DFT results

Within r2SCAN, a neutral Zr vacancy (8-fold site) in ZrNiAuAl (space group P-6m2) (32-atom cell) is found to have a mean radial shift ⟨Δr⟩ of the defect's first neighbours (negative if inward) of 0.019 angstrom and a largest atomic shift in the host crystal of 0.076 angstrom. Within HSE06, neutral Va_Se (site 6 of 6) in Zn3Cd5Se6Te2 (space group R3m) (supercell size: 48 atoms) is found to have a mean radial shift ⟨Δr⟩ of the defect's first neighbours (negative if inward) of 0.055 angstrom and a largest atomic shift in the host crystal of 0.884 angstrom. Within r2SCAN, neutral Va_Mo in Mo2FeCsO8 (space group P-3) (supercell size: 36 atoms) (remark: not the ground state) is found to have a mean radial shift ⟨Δr⟩ of the defect's first neighbours (negative if inward) of -0.468 angstrom and a largest atomic shift in the host crystal of 1.875 angstrom. Neutral Va_V in VCsN2 (space group Fd-3m) (supercell size: 32 atoms) was studied in r2SCAN, where its mean radial shift ⟨Δr⟩ of the defect's first neighbours (negative if inward) equals 0.202 angstrom and its largest atomic shift in the host crystal equals 0.352 angstrom. Neutral Va_Zn in ZnBa2O2Cl2 (space group C2/m) (supercell size: 28 atoms) was studied in r2SCAN, where its mean radial shift ⟨Δr⟩ of the defect's first neighbours (negative if inward) equals 0.184 angstrom and its largest atomic shift in the host crystal equals 0.184 angstrom. Neutral Va_O (site 1 of 2) in Mn2GaLiO6 (space group R3) (supercell size: 40 atoms) was studied in r2SCAN, where its mean radial shift ⟨Δr⟩ of the defect's first neighbours (negative if inward) equals 0.115 angstrom and its largest atomic shift in the host crystal equals 0.216 angstrom. A neutral Sr vacancy in SrY2Te4 (space group P2/m) (28-atom cell) was studied in r2SCAN, where its mean radial shift ⟨Δr⟩ of the defect's first neighbours (negative if inward) equals -0.003 angstrom and its largest atomic shift in the host crystal equals 0.142 angstrom. Neutral Mo_Ag in AgMo7 (space group P4/mmm) (supercell size: 32 atoms) was studied in r2SCAN (remark: doubtful: a label or description may not fit the structure that was computed), where its mean radial shift ⟨Δr⟩ of the defect's first neighbours (negative if inward) equals -0.031 angstrom.